Simulation summary

the gas-phase dissociation MgCpBr → MgCp + Br | ωB97M-V//ωB97X-D3(BJ) (remark: not checked against measurements) | bond dissociation energy at 0 K: 4.30 eV